calcite CaCO₃ / r2SCAN / calculated band gap 5.80 eV
La₂TeI₂ (R3̄m), sheet, 1 layer / r2SCAN+D3(BJ) / calculated band gap 0.00 eV